Simulation summary

MnGeN2 (Pna21), (001) surface | DFT-r2SCAN (remark: may be polar) | E_surf: 1.72 J m-2
NaAuF2 (R-3m) | GW (G₀W₀@HSE06) | calculated Eg: 3.99 eV
CuFeScO4 (P2/m) | r²SCAN+U | formation enthalpy: -2.19 eV atom⁻¹
CuNiHfO4 (P-1) | r²SCAN+U (remark: the magnetic order is undecided) | total magnetic moment per atom: 0.14 μB per atom